Computed values

- lithium- and scandium-codoped wurtzite ZnO, with 16.7% and 16.7% of cation sites occupied, respectively, zero stress, single Zn32Li8Sc8O48 SQS, homogeneous polarization switching via the nonpolar h-BN-like phase: PBEsol (remark: the same calculation in r2SCAN+rVV10 missed its lab check; real films switch at far lower fields) intrinsic coercive field from max. dE/dP along the path, forward switching 6.2 MV/cm, intrinsic Ec from the steepest slope of the path (backward) 5.1 MV/cm
- polar Pca2₁ phase of Hf0.25Zr0.75O2 with 6.25 cat.% Mg and compensating vacancies on 3.12% of O sites, all stresses relaxed to zero, one SQS model Zr23Hf7Mg2O62, homogeneous (not domain-wall) switching with polar and spacer layers swapped: r2SCAN (remark: the same calculation in r2SCAN+rVV10 missed its lab check; real films switch at far lower fields) intrinsic coercive field from max. dE/dP along the path, forward switching 8.3 MV/cm, intrinsic Ec from the steepest slope of the path (backward) 4.0 MV/cm
- ZrO2:Ti (Pca2₁, Ti on 12.5% of cation sites), (001) film, -2% biaxial strain, Zr28Ti4O64 SQS cell, homogeneous polarization switching via the tetragonal phase: r2SCAN+rVV10 (remark: this method missed its lab check; real films switch at far lower fields) intrinsic coercive field from max. dE/dP along the path, forward switching 9.9 MV/cm, intrinsic Ec from the steepest slope of the path (backward) 14.2 MV/cm
- Hf0.5Zr0.5O2 in the polar orthorhombic Pca2_1 structure with La replacing 6.25% and Ce replacing 3.12% of the cations, charge-balanced by vacancies on 1.56% of the O sites, unstressed, one Zr15Hf14La2CeO63 SQS, uniform polarization inversion, SA-type oxygen displacement across the cation planes, Pbcm structure on the path: r2SCAN (remark: the same calculation in r2SCAN+rVV10 missed its lab check; real films switch at far lower fields) intrinsic coercive field from max. dE/dP along the path, forward switching 16.3 MV/cm, intrinsic Ec from the steepest slope of the path (backward) 16.2 MV/cm